Simulation summary

Compound & Case & Theory & Remark & Highest zone-center phonon [cm⁻¹] \\
\hline
PtSe2 & sheet, +1.5% biaxial strain in its plane & GGA-PBEsol & without LO-TO splitting & 229 \\